DFT results

| Compound | Symmetry | System | Functional | Result | lab value |
|---|---|---|---|---|---|
| TiW2ZrSi4 | Pmm2 | - | LDA | a-axis lattice constant 2.963 Å; lattice constant b 7.958 Å; unit cell dimension c 5.146 Å | - |
| AlGa5As6 | Cm | Sn at the Ga position (site 3 of 3), dopant: Sn, 6.67% | PBE | a-axis lattice constant 7.100 Å; lattice constant b 12.30 Å; unit cell dimension c 7.126 Å; average distance from the dopant site to its 4 nearest neighbors 2.656 Å; change in cell volume per atom 2.325 % | - |
| ScBi2SbTe6 | - | Pb substituting for Bi (site 2 of 2) in a sheet, 1 in 4 | PBEsol | a-axis lattice constant 4.221 Å; lattice constant b 7.430 Å; distance between the outermost atomic planes 7.349 Å; average distance from the dopant site to its 6 nearest neighbors 3.182 Å; areal strain based on area per atom -0.333 % | - |
| AlInN2 | I-42d | Sn at the In position, (001) biaxial strain ε_∥ = +1.2% (ordered-cell indexing), 1 of 8 sublattice sites | PBEsol | a-axis lattice constant 4.756 Å; unit cell dimension c 9.117 Å; average distance from the dopant site to its 4 nearest neighbors 2.136 Å; change in cell volume per atom 0.587 % | - |
| GeSiCSn | R3m | P substituting for C, 1 in 7 | PBE | a-axis lattice constant 3.832 Å; unit cell dimension c 18.66 Å; mean distance between the dopant and the closest atom 2.262 Å; change in cell volume per atom 3.929 % | - |
| MoTaSSe3 | P3m1 | Cl at the Se position (site 1 of 3), biaxial ε_∥ = +1% on (0001), 8.33% Cl | PBE+D3(BJ) | a-axis lattice constant 3.354 Å; unit cell dimension c 12.50 Å; average distance from the dopant site to its 3 nearest neighbors 2.576 Å; change in cell volume per atom 0.377 % | - |
| monoclinic Ga2O3 | - | - | PBEsol | a-axis lattice constant 12.28 Å; lattice constant b 3.050 Å; unit cell dimension c 5.814 Å; density 5.885 g/cm³; mean nearest-neighbor separation 1.868 Å; lattice angle β of the conventional cell 103.7 deg | a = 4.982, c = 13.433 Å (298 K, on the paper's own axes), density 5.88 g/cm³ (β, X-ray density) |
| Bi3AlO6 | R3 | - | PBE | a-axis lattice constant 5.826 Å; unit cell dimension c 14.93 Å | - |